When a regular As-As bond with added H near the interface of Al2O3 on As-terminated GaAs(001) (1.0 Å into the GaAs from interface 1, the upper As-terminated (001) face of GaAs against Al2O3) is calculated with HSE (remark: one site in one model; not checked against measurements), the E$_{pass}$ (vs. H$_2$ molecules, E$_F$ at GaAs midgap, exothermic if negative) is 0.31 eV.

We ran r²SCAN+rVV10 on layered hexagonal (held flat) AlN with Li on 12.5% of the cation sites and P on 12.5% of the cation sites (stress-free, one quasi-random Al36Li6P6N48 cell) and found that its average effective coordination number of N is 4.0 and its mean bond length around N is 1.883 Å.

We ran PBEsol on HSE06 geometries on Rh on Hf's site in monoclinic HfO2 (P21/c) (charge -2, spin 1/2, about C1 symmetry, nucleus: Rh with 5 O at 2.02 to 2.20 Å, part of the defect and with the most spin) (remark: transition-metal guests' couplings missed their lab check; the orbital term is left out, and may be large) and found that its A$_{iso}$(¹⁰³Rh) is 17.2 MHz and its anisotropic ¹⁰³Rh hyperfine constant b (A∥ = a + 2b) is -23.0 MHz.

When FE Hf$_{0.5}$Zr$_{0.5}$O$_2$(001) (Pca2_1) between (001)-oriented tungsten plates with no voltage across them (8-cation-layer monodomain ordered-alloy film, abrupt interfaces, body-centered cubic tungsten strained to match, cubic fluorite as the polarization reference) is calculated with PBEsol on r²SCAN+rVV10 geometries (remark: not checked against measurements; the electrode is strained by up to 5.2%), the through-thickness electric field in the film (positive along P, negative against it) is 1.7 MV/cm.

We ran r²SCAN on an In atom (bonded to 4 O; 3.60 Å from the defect) at interstitial H (charge -1; as H on metal; nearest metals Ga at 1.6 Å, Ga at 1.8 Å, Ga at 2.8 Å, In at 3.0 Å and Ga at 3.2 Å) in amorphous 1:2:1 indium-gallium-zinc oxide (remark: such values missed their lab check, which had only other elements; a learned potential made the glass; usually not the lowest form at this charge) and found that its nuclear quadrupole interaction constant C_Q(¹¹⁵In) is -213 MHz and its quadrupolar asymmetry parameter η$_Q$ is 0.55.

We ran ωB97X-D3(BJ) on an intermediate of the gas-phase ligand exchange Ni(CH2CHCH2)Cp + Al(N(CH3)2)3 → Ni(N(CH3)2)Cp + Al(CH2CHCH2)(N(CH3)2)2 (singlet, with both the old and the new bonds) and found that its S$_{rel}$ (298 K, 1 bar, separated reactants as zero) is -205.4 J/(mol K), its sum of Hirshfeld charges on the atoms of the first reactant is 0.11 e and its magnitude of the summed atomic spin populations of the first reactant is 0.00.

We ran r²SCAN with HSE06 band edges on W on Zn's site in Zn4SeS3 (P-43m) (an ordered alloy) and found that its ZPL energy for hole capture by the +1 charge state is 1.55 eV, its structural relaxation energy after a defect of charge +1 captures a hole is 0.54 eV, its average phonon energy for hole capture in charge state +1 is 32 meV, its lower bound on the Huang–Rhys factor S for hole capture in charge state +1 is 16.8, its classical NMP hole-capture barrier (initial charge state +1) is 0.47 eV and its spectral width of the emission at T = 300 K (h⁺ capture, initial q = +1) is 0.42 eV.

When the band of the bend of CH bonded to two C and Co (mixed with the C-C stretch of CH bonded to two C and Co; the 4th highest in wavenumber of 6 such; 2 modes per cell) at the reacting site after the step CoCp(CO)2 → Co(C5H5)(CO)* + CO* on bare Ru(0001) surface (cell area 1.0 nm²) is calculated with GGA-PBEsol (remark: not checked against measurements; the product may have lower forms), the surface-normal component of the infrared intensity per cell is 0.7 km/mol.

When a single Si adatom on Mo(211) is calculated with transition-state theory on r²SCAN+rVV10 (remark: this method missed its lab check on barriers; the slab's magnetism may be an artefact), the hopping rate per path in the easiest direction at 25 °C is 200 s⁻¹, the hopping rate per path in the easiest direction at 100 °C is 24000 s⁻¹, the hopping rate per path in the easiest direction at 250 °C is 5.8e+06 s⁻¹ and the hopping rate per path in the easiest direction at 400 °C is 1.2e+08 s⁻¹.

When a surface Al atom (bonded to 5 O; 2.4 Å below the adsorbate-free surface's top heavy atom) beside reacted BCl3 (split into BCl2 (on Al and O) and Cl (on Al)) on bare, unpassivated amorphous Al$_2$O$_3$ (areal coverage of 0.90 per square nanometer) is calculated with r²SCAN ΔSCF on r²SCAN+rVV10 geometries (remark: its lab check passed, but had no case like this; one small patch, and a learned potential made the glass; other products may be lower), the Al 2p3/2 CLS relative to the substrate component is 0.06 eV, the initial-state term of ΔE$_B$(Al 2p3/2) relative to the substrate line is -0.06 eV and the final-state relaxation term in BE(Al 2p3/2) − BE(substrate Al 2p3/2) is 0.12 eV.

We ran HSE on an H interstitial near the interface of fully strained Al$_{0.5}$Ga$_{0.5}$N on GaN(0001) (2.6 Å into the Al0.5Ga0.5N from interface 2, the N face, (000-1), of GaN against Al0.5Ga0.5N, bonded to 1 Ga + 1 N at charge +1, bonded to 1 Al + 2 Ga at charge -1) (remark: one site in one model; one charge is only metastable; this method missed its lab check; includes rebonding) and found that its Franck–Condon (vertical) charge transition level, 0 → +1, above the GaN valence band edge is -0.26 eV, its lattice relaxation energy following the vertical 0 → +1 transition is 3.84 eV and its mass-weighted displacement ΔQ between charge states +1 and 0 is 6.9 amu^½ Å.

When the point defect Mn$_{Ge}$ in ordered GeSe$_{0.75}$S$_{0.25}$ (P$\bar{1}$) (ordered alloy, 2i site coordinated by 1 S and 2 Se, average bond length 2.53 Å, elemental reservoirs) is calculated with rev-vdW-DF2 with HSE06 band edges (remark: not checked against measurements), the midgap formation energy is 0.22 eV and the stable charge state q at midgap E$_F$ is 0.00 e.

We ran DD-RSH-CAM on the point defect Cr$_{i}$ in ordered PbZr$_{0.5}$Ti$_{0.5}$O$_3$ (R3m) (remark: a lower state may be missing; less sure for a partly filled d or f shell; a less sure level; this method missed its lab check) and found that its trap level E$_t$ − E$_v$ (+/0) is 3.43 eV and its trap depth E$_c$ − E$_t$ (+/0) is 0.99 eV.

We ran r²SCAN ΔSCF on r²SCAN+rVV10 geometries on an F atom (bonded to Si of the surface) of reacted NF3 (split into FN (on Ge and Si), F (on Si) and F (on Ge)) on adsorbate-free (100) surface of Si$_{0.5}$Ge$_{0.5}$ with p(2×2)-ordered tilted dimers (areal coverage of 0.82 per square nanometer) (remark: one random arrangement of the alloy; other products may be lower) and found that its BE(F 1s) relative to E$_{vac}$ of the surface prior to adsorption (single-line experimental calibration) is 690.35 eV.

When V$_{In}$-W$_{In}$ in bixbyite In$_2$O$_3$ (charge +1, spin 1/2, on the In site with 6 O at a mean 2.18 Å and the In site with 6 O at a mean 2.19 Å, about C1 symmetry, nucleus: In with 6 O at 2.13 to 2.22 Å, 4.15 Å from the atom with the most spin) is calculated with HSE (remark: this charge is never the stable one; the isotropic part lacks core polarization), the principal ¹¹⁵In hyperfine coupling constant of smallest magnitude is -16.2 MHz, the ¹¹⁵In A-tensor principal component (middle in magnitude) is -18.2 MHz and the largest-magnitude principal value of the ¹¹⁵In hyperfine tensor is -18.5 MHz.

We ran r²SCAN on an O atom (bonded to 1 Ga and 3 Zn; 3.99 Å from the defect) at an O vacancy (charge 0; the missing O was bonded to 1 In and 2 Ga; nearest metals Ga at 1.8 Å, In at 1.8 Å, Ga at 2.8 Å, Ga at 3.3 Å and Zn at 3.3 Å) in amorphous 1:3:2 indium-gallium-zinc oxide (remark: such values missed their lab check; a learned potential made the glass) and found that its ¹⁷O NMR quadrupolar coupling parameter C_Q is 3.03 MHz and its quadrupolar asymmetry parameter η$_Q$ is 0.29.